| Formula | System | Functional | Remark | EA [eV] | lab value |
|---|---|---|---|---|---|
| wurtzite InN(11-20) surface | 7.1 Å thin film | LAK | - | 4.8 | InN (P63mc): electron affinity = 5.7 eV |
| Bi3SbSe3Te3 | two-dimensional crystal | PBE+D3 | doubtful | 4.8 | - |